Simulation summary

(001) Ba3Ag4Sn2 surface (C2/m, #12), 9.3 Å thick film by r²SCAN => average nearest-neighbour interatomic distance 2.987 Å, slab thickness between the outermost nuclei 6.772 Å, min. internuclear distance 2.668 Å